Simulation summary

When Pca2₁ Hf$_{0.5}$Zr$_{0.5}$O$_2$ with 6.25% Er on cation sites, compensated by vacancies on 1.56% of O sites (stress-free, one quasi-random Hf15Zr15Er2O63 cell, uniform polarization reversal with oxygen crossing the cation planes, through Pbcm) is calculated with DFT (PBEsol) (remark: not checked against measurements), the switching barrier is 149.5 meV per formula unit, the energy of the reversed state relative to the start, with the dopants left in place is 3.2 meV per formula unit and the spontaneous polarization (half the charge switched along c) is 66.3 μC/cm².